Calculated properties

calcium thiocyanate (Ca(SCN)2) in P21/c by r²SCAN → high-frequency relative permittivity 3.27
Sm3CuSnS7 in P63 by r²SCAN → high-frequency relative permittivity 7.08, minimum optical phonon frequency at q = 0 40 1/cm, highest zone-centre phonon wavenumber with the longitudinal-optical (LO) correction 394 1/cm, mean polar phonon frequency 151 1/cm
BaMgHF3 in Cmc21 by r²SCAN → high-frequency relative permittivity 2.54
Cd2P2O7 in C2/m by r²SCAN → high-frequency relative permittivity 3.01, minimum optical phonon frequency at q = 0 71 1/cm, highest zone-centre phonon wavenumber with the longitudinal-optical (LO) correction 1207 1/cm
K5Ti3O6F5 in P21 by r²SCAN → high-frequency relative permittivity 3.31
TlPb2S2Br in C2/m by r²SCAN → high-frequency relative permittivity 8.43
gallium(III) sulfide (Ga2S3) in Imm2 by GGA-PBEsol → high-frequency relative permittivity 6.30, minimum optical phonon frequency at q = 0 77 1/cm, highest zone-centre phonon wavenumber with the longitudinal-optical (LO) correction 427 1/cm, combined spectral width of the hyperbolic regions 137 1/cm; vs lab value: Ga2S3 (γ, F-43m): electronic permittivity 5.8 (298 K, infrared reflectivity)
Sc8O11 in P-1 by r²SCAN → high-frequency relative permittivity 5.88, lowest optic-mode frequency ω_opt,min 158 1/cm, highest zone-centre phonon wavenumber with the longitudinal-optical (LO) correction 692 1/cm, maximum principal-axis Born charge Z* for Sc 5.25 e, maximum principal refractive index n_max 2.57
cubic barium zirconate by r²SCAN → high-frequency relative permittivity 4.48, minimum optical phonon frequency at q = 0 104 1/cm, highest zone-centre phonon wavenumber with the longitudinal-optical (LO) correction 691 1/cm, mean polar phonon frequency 126 1/cm; vs lab value: electronic permittivity 4
Rb3TaO4 in P213 by r²SCAN → high-frequency relative permittivity 2.66
Ga3S4 in Pnnm by r²SCAN → high-frequency relative permittivity 5.68, minimum optical phonon frequency at q = 0 18 1/cm, highest zone-centre phonon wavenumber with the longitudinal-optical (LO) correction 444 1/cm
La3Sb5O12 in I-43m by r²SCAN → high-frequency relative permittivity 4.47, minimum optical phonon frequency at q = 0 51 1/cm, highest zone-centre phonon wavenumber with the longitudinal-optical (LO) correction 682 1/cm, mean polar phonon frequency 116 1/cm
Cs2PbF4 in Aea2 by r²SCAN → high-frequency relative permittivity 2.51, minimum optical phonon frequency at q = 0 32 1/cm, highest zone-centre phonon wavenumber with the longitudinal-optical (LO) correction 408 1/cm, mean polar phonon frequency 96 1/cm
TlAgI2 in I4/mcm by r²SCAN → high-frequency relative permittivity 6.13
Ra2ScAsO6 in Fm-3m by r²SCAN → high-frequency relative permittivity 4.58, minimum optical phonon frequency at q = 0 113 1/cm, highest zone-centre phonon wavenumber with the longitudinal-optical (LO) correction 659 1/cm, mean polar phonon frequency 203 1/cm
Sr2ScTaO6 in P21/c by GGA-PBEsol → high-frequency relative permittivity 4.72, minimum optical phonon frequency at q = 0 84 1/cm, highest zone-centre phonon wavenumber with the longitudinal-optical (LO) correction 816 1/cm, mean polar phonon frequency 175 1/cm